According to PBEsol on HSE06 geometries, the Hf<sub>In</sub>-v<sub>In</sub> associate in IGZO (P2/m) (Ga and Zn ordered in rows, charge -1, spin 1/2, on the In site with 6 O at a mean 2.19 Å and the In site with 6 O at a mean 2.19 Å, about C1 symmetry, nucleus: In with 6 O at 2.10 to 2.26 Å, 2.23 Å from the atom with the most spin) has a NQCC of ¹¹⁵In of 143 MHz and a N↑ − N↓ in the atom's Voronoi cell of -0.004 electrons.

According to PBEsol on HSE06 geometries, Ga on In's site in bixbyite In2O3 (Ia-3) (charge +1, spin 1/2, on the In site with 6 O at a mean 2.18 Å, about C1 symmetry, nucleus: In with 6 O at 2.12 to 2.23 Å, 2.23 Å from the atom with the most spin) has a NQCC of ¹¹⁵In of -104 MHz and a N↑ − N↓ in the atom's Voronoi cell of -0.005 electrons.